Calculated properties

Crystal  Space group  Case  Functional  Remark  Energy difference ΔE with respect to the P-4m2 arrangement having 100% dissimilar-atom pairs [meV/atom]
Ca2MgPbGe2  P-4m2  P-4m2 order with 33% unlike pairs  r2SCAN+SOC  doubtful: it includes the strain energy of another functional's geometry  84.46